DFT results

optB88-vdW//rev-vdW-DF2 predicts that the reaction MoO2Br* → MoO2* + Br* on Mo(321) (remark: this method puts whole depositions too far uphill) has a surface reaction energy ΔE, each adsorbate in its own cell of -0.84 eV.
RPBE//rev-vdW-DF2 gives the reaction RhO(EtCp)* → Rh(EtCp)* + O* on Rh(211) (remark: this method puts whole depositions too far uphill; a bond is so stretched that an adsorbate may be little more than its pieces) a surface reaction energy ΔE, each adsorbate in its own cell of -0.19 eV.
optB88-vdW//rev-vdW-DF2 gives CH3CH(CH)CH3* → CH3CH(C)CH3* + H* on Al/Co-terminated CoAl(110) (remark: not checked against measurements) a surface reaction energy ΔE, each adsorbate in its own cell of -0.77 eV.
RPBE//r2SCAN+rVV10 gives the etch step (*O)3Si(CH3) + HCl(g) → (*O)3SiCl + CH4(g) (HCl replacing CH3) on a-SiO2 with 4.1 Si-CH3 groups/nm² (reaction site: Si, initial bonds to O: 1.62, 1.64 and 1.67 Å, to C: 1.85 Å, bond broken: 1.85 Å, cell area: 1.45 nm²) (remark: not checked against measurements; may include the release of crowding strain; one patch of a glass that a learned potential made; one site of one small amorphous model) a ΔE (separated reactants → separated products) of -1.00 eV, an E(adsorbed products) − E(separated reactants) of -0.93 eV and a desorption energy of the gas-phase product of -0.07 eV.